| Crystal | System | Theory | Remark | Result |
|---|---|---|---|---|
| an O vacancy with 2 N in place of 2 O beside it near the interface of amorphous Al2O3 on amorphous In3GaZn2O8 | 0.4 Å into the amorphous In3GaZn2O8 from interface 1 | TASK | one site in one model; the glass itself may hold the carrier; includes a wider rearrangement of the stack; an unsure charge correction; the same calculation in HSE06 missed its lab check | thermodynamic transition level ε(+4/+1) relative to the valence band maximum of amorphous In₃GaZn₂O₈ 0.61 eV |
| V_O defect in the interface region of a-HfO₂ on a-In₃GaZn₂O₈ | 6.6 Å into the amorphous In3GaZn2O8 from interface 2, at a site bonded to 1 Ga + 1 In + 1 Zn | HISS | one site in one model; a metastable level in HSE06; the glass itself may hold the carrier; the defect moves or rebonds away from this site; a nearby site is lower; a lower state of another sort isn't counted; not converged with the cell's size; a lower structure may be missing; the same calculation in HSE06 missed its lab check | thermodynamic transition level ε(+2/+1) relative to the valence band maximum of amorphous In₃GaZn₂O₈ 2.70 eV |